First-principles data

Task: estimate the r2SCAN+rVV10 result for the (041) surface of EuBr3 in Cmcm (remark: perhaps lowered by a distortion).
Answer: surface energy σ 0.18 J/m2